- CdSnO2 [P4mm], on the lattice of MgSnO2: DFT (LDA) theoretical band gap 0.45 eV
- trigonal Nb2CN [P3m1]: DFT (LDA) theoretical band gap 0.00 eV
- monoclinic SnSSe [Cm], +2% biaxial strain in the (001) plane, other dimensions held: r²SCAN+D3(BJ) mean distance to the nearest neighbour 2.623 Å, shortest distance from S to its first shell of neighbours 2.575 Å, longest distance from S to its first shell of neighbours 2.628 Å
- C [Fmmm], +2% uniaxial strain along [100]: rev-vdW-DF2 energy relative to the unstrained cell 10.73 meV/atom, uniaxial stress, positive in tension 19.49 GPa
- monoclinic SnSi5C2Ge4 [Pm]: PET-OMAD-S (machine-learned potential) shear modulus (Hill average) 35.91 GPa, Young's modulus (Hill average) 92.87 GPa
- NbTiSi4 [C2/m], -0.75% biaxial strain in the (001) plane: DFT-r2SCAN density of states within about 0.4 eV of the Fermi level 0.361 states/eV per atom, energy relative to the unstrained cell 1.417 meV/atom, mean in-plane stress, positive in tension -1.974 GPa
- GeBiSbTe4, nanosheet: DFT-PBEsol (remark: doubtful) electron affinity 4.76 eV
- orthorhombic SnGeSi4 [Imm2], +1.5% biaxial strain in the (001) plane: TASK theoretical smallest direct gap 0.623 eV